α-cristobalite SiO$_2$(101) slab with single (Q3) silanols at a coverage of 4.9 nm⁻², C atom (in a molecule with no bond to the surface; bonded to 3 H and N; one of 8 alike) of intact adsorbed Mo(NMe2)4, adsorption density 0.61 nm⁻² by r2SCAN on r2SCAN+rVV10 geometries -> Bader charge of C (ground state) 0.33 e, Bader charge of C (with the core hole, counting its charge) -0.78 e, adsorbate's gain of Bader electrons with the core hole (which overstates the charge transfer) 0.05, range of the initial-state C 1s shifts over the like atoms (highest less lowest) 0.32 eV
aminated monoclinic HfO2(001), with 3.8 bridging NH2 and 3.8 bridging OH per nm², C atom (in C7H5CoO2; bonded to O and Co, and to N of the surface) of reacted CoCp(CO)2 (turned into C7H7CoNO2 (with NH2 from the slab, on Hf)), coverage 0.95 per nm² by r2SCAN on r2SCAN+rVV10 geometries (remark: the surface is metastable, as it has a lower form; other products may be lower) -> Bader charge of C (ground state) 1.21 e